Relaxed structures from a DFT study of a free-standing (010) film of 6 cation layers cut from polar orthorhombic (Pca21) Hf0.5Zr0.5O2; polar axis c, Hf and Zr in alternate planes, with 1 H2O taken up on each face per 27 Å² cell

They can include metastable forms, forms that only their symmetry keeps from distorting, and reference structures, such as a clean host or a free molecule. Many lattices were held, and may come from another functional. Learned potentials proposed many of the starting structures, and made any amorphous part.

A film (4 H, 6 Hf, 26 O and 6 Zr atoms), relaxed in r2SCAN+rVV10:
42
Lattice="5.0614 0 0 -0.0189 5.2481 0 0 0 30.2" pbc="T T F"
H 4.438 4.784 7.005
H 0.782 2.191 7.086
O 0.187 1.61 7.565
O 4.869 4.226 7.665
O 2.653 1.132 7.834
Hf 1.2 0.182 8.83
Zr 3.778 2.443 8.827
O 2.478 3.968 9.63
O 5.018 3.768 10.048
O 4.987 1.212 10.103
O 2.449 1.301 10.351
Hf 1.243 2.767 11.248
Zr 3.745 5.057 11.22
O 3.031 3.324 12.182
O 0.544 4.564 12.259
O 0.513 1.911 12.905
O 3.088 0.68 12.972
Hf 1.243 0.172 13.936
Zr 3.758 2.46 13.921
O 5.033 3.861 14.913
O 2.488 4.03 14.891
O 5.043 1.237 15.288
O 2.497 1.406 15.31
Hf 1.234 2.797 16.265
Zr 3.749 5.084 16.28
O 3.08 3.303 17.229
O 0.506 4.535 17.295
O 0.557 1.94 17.942
O 3.044 0.7 18.019
Hf 1.256 0.142 18.953
Zr 3.758 2.433 18.981
O 2.444 3.926 19.85
O 4.981 3.835 20.098
O 5.031 1.144 20.153
O 2.492 1.343 20.571
Hf 1.197 2.806 21.371
Zr 3.773 5.067 21.373
O 2.65 3.754 22.367
O 4.886 1.602 22.537
O 0.184 4.235 22.635
H 0.777 4.817 23.114
H 4.455 2.161 23.195
